Simulation summary

a-InZnO (In:Zn = 2:1), O atom (bonded to 3 In and 1 Zn; 2.82 Å from the defect) at an O vacancy holding one H (charge -1; as H on metal; the missing O was bonded to 3 In; nearest metals In at 1.9 Å, In at 2.0 Å, In at 2.7 Å, Zn at 3.0 Å and Zn at 3.1 Å) by r2SCAN (remark: not checked against measurements; a learned potential made the glass; it may ionize in a larger cell; metals trap two of the electrons, and in HSE06 such forms are almost never as stable as charge +1; without the cell's charged background, about 0.2 eV higher per unit of positive charge; with the core hole its sign may differ) => O 1s binding energy shift in the initial-state approximation, relative to the O mean in the pristine film 0.06 eV, O 1s binding energy shift in the initial-state approximation, relative to the same atom without the defect -0.16 eV
aqueous cleavage of the In-O bond of In(OH)2(H2O)-OSn(OH)3 (a cluster model of an oxide of In, Ga, Zn or Sn, such as IGZO or ITO) by HF with H3O⁺, route starting with metal binding of the new group, in 1 M pre-associated etchant with 3 extra explicit solvent waters by r2SCAN-D4/SMD//B3LYP-D4 (remark: this method missed its lab check; the change with temperature is unreliable; the metal has fewer neighbors than in many solids, so may react far more easily than its film; the metal may hold too few waters; ωB97M-V's barriers on metals are below measured ones; forms with a further bridge, which can be much lower, were left out) => log10 of the Eyring rate constant per bond (s⁻¹) at 80 °C and 1 M preassociated etchant 6.2
ScAl in Pm-3m, freestanding 1.18 nm (100) film, conduction along [011] at 300 K, 7 layers of atoms, each face ending in aluminum by RPBE on rescaled r2SCAN geometries (remark: not checked against measurements) => ballistic conductance per unit width at E − EF = -0.2 eV 7.58 G₀/nm, ballistic conductance per unit width at E − EF = -0.1 eV 6.90 G₀/nm, ballistic conductance per unit width at E − EF = +0.1 eV 5.94 G₀/nm, ballistic conductance per unit width at E − EF = +0.2 eV 5.86 G₀/nm
hydroxylated α-Al2O3(0001), with 15.3 bridging OH per nm², band of the bend of OH bonded to two Al (the highest in wavenumber of 4 such; one mode per cell) at the reacting site after the step O-SiMe3* + AlMe3 → O-AlMe2* + SiMe4 (earlier: SiMe3(NMe2) binds at O-H and loses NMe2 as HNMe2), 1.4 nm² cell by PBEsol (remark: not checked against measurements; the product may have lower forms; rough, from few k-points) => integrated IR absorption intensity per cell, summed over both in-plane polarisations 120 km/mol